## clean Cu(111), reaction HfCl4 → HfCl3* + Cl* at a full inhibitor layer of 1,2-ethanedithiol (bound by ethanedithiol → C2H5S2* + ½ H2; 6.1 per nm²), less one molecule per cell,, 1.48 nm² of surface per supercell
r²SCAN+rVV10 results
remark: not checked against measurements; a surface atom is drawn up, over an unknown barrier; the reference layer relaxed to a lower form
ΔE, separated reactants → adsorbed products: 0.71 eV

## amorphous SiO2 film surface with an areal OH density of 4.1/nm², reaction O-H* + Cu(hfac)2 → O-Cu(hfac)* + Hhfac (Cu(hfac)2 = bis(hexafluoroacetylacetonato)copper) at a full inhibitor layer of (dimethylamino)trimethylsilane (bound by SiMe3(NMe2) + H* → SiC3H9* + C2H7N; 2.8 per nm²), less one molecule per cell,, 1.45 nm² of surface per supercell
r²SCAN+rVV10 results
remark: not checked against measurements; one patch of a glass that a learned potential made; the slab has a lower form
ΔE, separated reactants → adsorbed products: 0.10 eV
reaction energy including product desorption, relative to the separated reactants: 0.82 eV

## amorphous TiO2 surface with an OH density of 4.1 nm⁻² and chemisorbed O-MoO2(acac)* formed when MoO2(acac)2 reacts at O-H* and releases Hacac, reaction MoO2(acac)* + H2 → (MoO2(acac)·H2)* (with its H-H bond parted), 1.46 nm² of surface per supercell
r²SCAN+rVV10 results
remark: not checked against measurements; a structure isn't fully relaxed; one patch of a glass that a learned potential made; the precursor's own reaction is doubtful
E(adsorbed products) − E(separated reactants), with the surface annealed: -0.17 eV

## bare Ru(0001), reaction Ru(EtCp)2 → C14H17Ru* + H* (by C-H scission; Ru(EtCp)2 = bis(ethylcyclopentadienyl)ruthenium) at a full inhibitor layer of 1-hexene (bound by BuCHCH2 → C6H11* + ½ H2; 4.4 per nm²), less one molecule per cell,, 1.57 nm² cell
r²SCAN+rVV10 results
remark: not checked against measurements
ΔE, separated reactants → adsorbed products: -1.03 eV

## clean Rh(111), reaction MoO2Cl2 → MoO2Cl* + Cl* at a full inhibitor layer of butanethiol (bound by BuSH → C4H9S* + ½ H2; 7.0 per nm²), 0.99 nm² of surface per supercell
r²SCAN+rVV10 results
remark: not checked against measurements; a product has no bond to the surface, and might desorb; includes a rearrangement of the surface; r2SCAN+rVV10's magnetism here may be an artefact; the inhibitors move aside, over an unknown barrier
ΔE, separated reactants → adsorbed products: 0.12 eV

## amorphous HfO2 film surface with an areal OH density of 6.7/nm², reaction [C4H9S]* + ZrCp(NMe2)3 → NMe2* + [C4H9S]Zr(C5H5)(NMe2)2 (ZrCp(NMe2)3 = (cyclopentadienyl)tris(dimethylamido)zirconium) at a full inhibitor layer of butanethiol (bound by BuSH + OH* → C4H9S* + H2O; 3.3 per nm²), less one molecule per cell,, 1.19 nm² of surface per supercell
rev-vdW-DF2//r²SCAN+rVV10 results
remark: not checked against measurements; one patch of a glass that a learned potential made
reaction energy including product desorption, relative to the separated reactants: 1.14 eV

## bare Mo(110), reaction MoCl5 → MoCl4* + Cl* at a full inhibitor layer of FC6H4NH2 (bound by FC6H4NH2 → C6H5NF* + ½ H2; 2.6 per nm²), less one molecule per cell,, 1.54 nm² cell
optB88-vdW//r²SCAN+rVV10 results
remark: not checked against measurements
ΔE, separated reactants → adsorbed products: -4.58 eV

## clean NiAl(110) surface, reaction MoOCl4 → MoOCl3* + Cl*, 0.92 nm² of surface per supercell
optB88-vdW//r²SCAN+rVV10 results
remark: not checked against measurements
ΔE, separated reactants → adsorbed products: -3.11 eV

## bare TiN(100), reaction GaMe3 → GaMe2* + Me* (GaMe3 = trimethylgallium) at a full inhibitor layer of aniline (bound by aniline → C6H6N* + ½ H2; 4.5 per nm²), less one molecule per cell,, 1.78 nm² cell
optB88-vdW//r²SCAN+rVV10 results
remark: not checked against measurements
ΔE, separated reactants → adsorbed products: -0.33 eV

## hydroxylated m-ZrO2(-111) slab carrying 4.5 bridging OH per nm², reaction [C2H5O]* + Ru(tmm)(CO)3 → [C2H5O]Ru(tmm)(CO)2* + CO (Ru(tmm)(CO)3 = tricarbonyl(trimethylenemethane)ruthenium) at a full inhibitor layer of ethanol (bound by EtOH + OH* → C2H5O* + H2O; 4.5 per nm²), less one molecule per cell,, 1.33 nm² of surface per supercell
ωB97M-V//r²SCAN+rVV10 results
remark: not checked against measurements
ΔE, separated reactants → adsorbed products: 0.47 eV
reaction energy including product desorption, relative to the separated reactants: 0.53 eV

## amorphous MoO3 with 4.1 OH per nm² (a model of molybdenum's native oxide), carrying the product of O-H* + MoF6 → O-MoF5* + HF, reaction MoF5* + H2 → MoHF4* + HF, 1.46 nm² cell
ωB97M-V//r²SCAN+rVV10 results
remark: not checked against measurements; one patch of a glass that a learned potential made; the precursor's own reaction is doubtful
reaction energy including product desorption, relative to the separated reactants: 0.88 eV

## amorphous Ta2O5 film surface with an areal OH density of 4.7/nm², reaction Ru(tmm)(CO)3 → Ru(tmm)(CO)2* + CO (Ru(tmm)(CO)3 = tricarbonyl(trimethylenemethane)ruthenium) at a full inhibitor layer of butylphosphonic acid (bound by BuPO3H2 + OH* → PC4H10O3* + H2O; 4.7 per nm²), less one molecule per cell,, 1.27 nm² of surface per supercell
r²SCAN+rVV10 results
remark: not checked against measurements; a surface atom is drawn up, over an unknown barrier; one patch of a glass that a learned potential made; the reference layer relaxed to a lower form; the slab has a lower form
reaction energy including product desorption, relative to the separated reactants: 2.51 eV

## amorphous Al2O3 with 7.2 OH per nm², reaction [C6H5N]H* + ZnEt2 → [C6H5N]ZnEt* + C2H6 (ZnEt2 = diethylzinc) at a full inhibitor layer of aniline (bound by aniline + OH* → C6H6N* + H2O; 4.5 per nm²), less one molecule per cell,, 1.11 nm² cell
HSE06-D3(BJ)//r²SCAN+rVV10 results
remark: not checked against measurements; one patch of a glass that a learned potential made; the slab has a lower form
ΔE, separated reactants → adsorbed products: -0.94 eV

## bare Co(0001), reaction CoCp(CO)2 → Co(C5H5)(CO)* + CO* (CoCp(CO)2 = dicarbonyl(cyclopentadienyl)cobalt) at a full inhibitor layer of acetylacetone (enol) (bound by Hacac → C5H7O2* + ½ H2; 2.7 per nm²), 1.47 nm² cell
r²SCAN+rVV10 results
remark: not checked against measurements; the inhibitors move aside, over an unknown barrier
ΔE, separated reactants → adsorbed products: -0.84 eV

## Si(110), with one H on each top Si atom, reaction Si-H* + RuCp2 → Si-Ru(C5H5)* + CpH (RuCp2 = bis(cyclopentadienyl)ruthenium), 1.25 nm² cell
HSE06-D3(BJ)//r²SCAN+rVV10 results
remark: not checked against measurements; the gaseous product is hardly bound there
ΔE, separated reactants → adsorbed products: 1.63 eV

## a-Si3N4 with an areal density of 4.3 per nm² for NH2 and 4.3 per nm² for NH, reaction N-H* + Ru(dmpd)2 → N-Ru(dmpd)* + Hdmpd (Ru(dmpd)2 = bis(2,4-dimethylpentadienyl)ruthenium), 1.16 nm² of surface per supercell
rev-vdW-DF2//r²SCAN+rVV10 results
remark: not checked against measurements; its edge-sharing tetrahedra may be unusually reactive; one patch of a glass that a learned potential made; the slab has a lower form
annealed-surface reaction energy, separated reactants to separated products: 0.73 eV

## clean Pt(111), reaction Ru(tmm)(CO)3 → Ru(tmm)(CO)2* + CO* (Ru(tmm)(CO)3 = tricarbonyl(trimethylenemethane)ruthenium) at a full inhibitor layer of pyridine (bound by pyridine → C5H4N* + ½ H2; 4.2 per nm²), less one molecule per cell,, 1.67 nm² of surface per supercell
optB88-vdW//r²SCAN+rVV10 results
remark: not checked against measurements; the inhibitors move aside, over an unknown barrier
ΔE, separated reactants → adsorbed products: -0.82 eV

## amorphous WO3 with 4.1 OH per nm² (a model of tungsten's native oxide), carrying the product of O-H* + Ru(C6H6)(chd) → O-Ru(C6H6)(chd·H)*, reaction Ru(C6H6)(chd·H)* + H2 → RuH(C6H6)* + chd·H2, 1.46 nm² of surface per supercell
r²SCAN+rVV10 results
remark: not checked against measurements; one patch of a glass that a learned potential made; other bonds change too; the gaseous product is hardly bound there
ΔE, separated reactants → adsorbed products: 0.28 eV

## a-Si2N2O with NH2, OH and NH surface densities of 1.7, 3.4 and 3.4 nm⁻², reaction O-[C3H9Si]* + Hf(NMe2)4 → O-Hf(NMe2)3* + [C3H9Si]NMe2 (Hf(NMe2)4 = tetrakis(dimethylamido)hafnium) at a full inhibitor layer of (dimethylamino)trimethylsilane (bound by SiMe3(NMe2) + H* → SiC3H9* + C2H7N; 2.5 per nm²), less one molecule per cell,, 1.18 nm² of surface per supercell
optB88-vdW//r²SCAN+rVV10 results
remark: not checked against measurements; its edge-sharing tetrahedra may be unusually reactive; one patch of a glass that a learned potential made; the slab has a lower form
ΔE, separated reactants → adsorbed products: -0.45 eV
reaction energy including product desorption, relative to the separated reactants: -0.72 eV

## hydroxylated hexagonal La2O3(0001), with 10.0 OH per nm², reaction Hf(NMe2)4 → Hf(NMe2)3* + NMe2* (Hf(NMe2)4 = tetrakis(dimethylamido)hafnium), 1.20 nm² cell
ωB97M-V//r²SCAN+rVV10 results
remark: not checked against measurements; the slab has a lower form; the surface has many forms, and lower ones may exist
ΔE, separated reactants → adsorbed products: -1.44 eV

## clean W(110), reaction HfCl4 → HfCl3* + Cl* at a full inhibitor layer of 1-octanethiol (bound by OctSH → C8H17S* + ½ H2; 6.1 per nm²), less one molecule per cell,, 1.48 nm² of surface per supercell
optB88-vdW//r²SCAN+rVV10 results
remark: not checked against measurements; the inhibitors move aside, over an unknown barrier
ΔE, separated reactants → adsorbed products: -0.12 eV

## non-crystalline RuO2 skin on Ru(0001) carrying 3.8 OH groups per nm² (native oxide of ruthenium, modelled), reaction RuCpEt(CO)2 → Ru(C5H5)(CO)2* + Et* (RuCpEt(CO)2 = dicarbonyl(cyclopentadienyl)(ethyl)ruthenium), 1.57 nm² of surface per supercell
rev-vdW-DF2//r²SCAN+rVV10 results
remark: not checked against measurements; its electronic state is in doubt; one patch of a glass that a learned potential made
E(adsorbed products) − E(separated reactants), with the surface annealed: -0.17 eV

## wurtzite CoO(0001) with 5.7 bridging OH per nm² (a model of cobalt's native oxide), reaction O-H* + Hf(NMe2)4 → O-Hf(NMe2)3* + HNMe2 (Hf(NMe2)4 = tetrakis(dimethylamido)hafnium) at a full inhibitor layer of 3-hexyne (bound by hexyne + H* → C6H11*; 2.8 per nm²), less one molecule per cell,, 1.40 nm² cell
optB88-vdW//r²SCAN+rVV10 results
remark: not checked against measurements; this method nearly closes the oxide's gap
ΔE, separated reactants → adsorbed products: -2.28 eV

## bare cubic TaN(100), distorted, reaction Ru(dmbd)(CO)3 → C9H9O3Ru* + H* (by C-H scission, on the surface's metal atoms; Ru(dmbd)(CO)3 = tricarbonyl(2,3-dimethylbutadiene)ruthenium), 1.54 nm² cell
optB88-vdW//r²SCAN+rVV10 results
remark: not checked against measurements; a structure isn't fully relaxed; its electronic state is in doubt; other bonds change too; the ideal slab's distortion is peculiar to this cell
ΔE, separated reactants → adsorbed products: -2.85 eV